Simulation summary

* rhombohedral TlHoS2 in R-3m, No. 166, at 300 K: r2SCAN+rVV10 lattice thermal conductivity κL in the a direction 2.4 W/mK, b-axis lattice thermal conductivity 2.4 W/mK, κ_lat (c axis) 1.4 W/mK
* orthorhombic AgCuIn2Sn2S8 in Imm2, No. 44: r2SCAN powder SHG coefficient 25.2 pm/V, largest second-harmonic generation d coefficient for all-parallel polarisations 35.5 pm/V, Miller's ratio 0.067 pm/V
* tetragonal C3A in I4/mmm, No. 139, electrons: r2SCAN + spin-orbit coupling maximum power factor per unit relaxation time (PF/τ) at 300 K 8.9 ×10¹⁰ W/(m K² s), maximum power factor per unit relaxation time (PF/τ) at 600 K 21 ×10¹⁰ W/(m K² s), maximum power factor per unit relaxation time (PF/τ) at 900 K 32 ×10¹⁰ W/(m K² s)
* tetragonal MnCrSnO6 in P4_2nm, No. 102: r2SCAN+U (remark: without LO-TO splitting) highest phonon wavenumber at q = 0 (without LO–TO splitting) 792 1/cm